Simulation summary

Q: What does PET-OMat-S (machine-learned potential) give for ordered SnS₁.₂₅Se₀.₇₅ (#8) (-1.2% [010] uniaxial strain)?
A: The energy relative to the unstrained cell is 0.669 meV/atom and the uniaxial stress, positive in tension is -0.728 GPa.

Task: estimate the PET-MAD-S 1.6 (machine-learned potential) result for K₃P (tripotassium phosphide) (#194) ([11̄00], [0001] shear strain component = +5.4%).
Answer: energy relative to the unstrained cell 2.253 meV/atom and shear stress 0.335 GPa

Q: What does MACE-MPA-0 (machine-learned potential) give for Ru2GeSi (Pmn21) (+0.5% biaxial strain in the (001) plane)?
A: The energy relative to the unstrained cell is 0.680 meV/atom and the mean in-plane stress, positive in tension is 1.523 GPa.

Task: estimate the rigid-ion Morse (force field) result for rutile tin(IV) oxide (+3% biaxial strain in (001), no Poisson relaxation).
Answer: energy relative to the unstrained cell 29.97 meV/atom and mean in-plane stress, positive in tension 12.36 GPa

Q: What does PET-OMat-S (machine-learned potential) give for Si₅C₃Ge₂ (#8) (+2.4% [001] uniaxial strain)?
A: The energy relative to the unstrained cell is 4.848 meV/atom and the uniaxial stress, positive in tension is 4.325 GPa.

Q: What does LDA give for a sheet of ZrSnS4 (-1% uniaxial strain in its plane, at right angles to a shortest lattice vector)?
A: The energy relative to the unstrained cell is 0.789 meV/atom and the uniaxial stress, positive in tension is -0.579 N/m.

Task: estimate the SevenNet-0 (machine-learned potential) result for VTiP₂ (#44) (+0.8% biaxial strain parallel to (010)).
Answer: energy relative to the unstrained cell 1.001 meV/atom and mean in-plane stress, positive in tension 1.381 GPa

Q: What does Tersoff (force field) give for Ge7Si5 (Cm) (-2.4% biaxial strain in the (001) plane)?
A: The energy relative to the unstrained cell is 13.70 meV/atom and the mean in-plane stress, positive in tension is -4.361 GPa.

Q: What does PET-OMAD-S (machine-learned potential) give for NbWC (P3m1) (+1% uniaxial strain along [11-20], other dimensions held)?
A: The energy relative to the unstrained cell is 1.555 meV/atom and the uniaxial stress, positive in tension is 3.938 GPa.

Task: estimate the MACE-MPA-0 (machine-learned potential) result for ε-silver vanadium oxide (#12) (+3% [001] uniaxial strain).
Answer: energy relative to the unstrained cell 1.631 meV/atom and uniaxial stress, positive in tension 1.296 GPa

Q: What does PBEsol+D3 give for 2H-carborundum (+1.2% [11̄00] uniaxial strain)?
A: The energy relative to the unstrained cell is 2.225 meV/atom and the uniaxial stress, positive in tension is 5.703 GPa.

Q: What does PET-OMAD-S (machine-learned potential) give for wurtzite GaAs (P63mc) (+1.5% biaxial strain in the (0001) plane)?
A: The energy relative to the unstrained cell is 4.756 meV/atom and the mean in-plane stress, positive in tension is 2.164 GPa.